{"formula": "Sc4SbTe3", "sg": "I4/mmm, no. 139", "xc": "Eliashberg theory (on r2SCAN's linear response, with PBEsol's spin-orbit correction)", "product of λ and the phonons' mean square energy [meV²]": 103, "logarithmic mean energy of the phonons that couple in r2SCAN, with any correction for spin-orbit coupling [meV]": 13.7}
{"formula": "Sc2InS", "sg": "R-3m, no. 166", "xc": "DFT (r2SCAN)", "product of λ and the phonons' mean square energy [meV²]": 144.4, "logarithmic mean energy of the phonons that couple in r2SCAN, with any correction for spin-orbit coupling [meV]": 14.3}